[PET-MAD-S 1.6 (machine-learned potential)] magnesium hafnium boride MgHf2B6 [P6/mmm]: elastic stiffness coefficient c44 = 156.4 GPa, Poisson's ratio (Voigt–Reuss–Hill average) = 0.148, longitudinal acoustic velocity (polycrystalline average) = 6.670 km s⁻¹, polycrystalline transverse sound velocity = 4.287 km s⁻¹, Θ_D (elastic) = 656.5 K
[rev-vdW-DF2] ordered Mg0.5Zn0.5HfPt2 [R-3m], -1.2% uniaxial strain along [0001]: average DOS within approximately ±0.2 eV of the Fermi level = 0.487 states/eV per atom
[HSE06+D3] ordered InTe0.5Se0.5 [P63mc]: volume per atom = 33.3 Å³/atom
[optB88-vdW] yttrium gallium chloride YGaCl6 [R-3] (remark: doubtful: it includes the strain energy of another functional's geometry): heat of formation = -1.86 eV atom⁻¹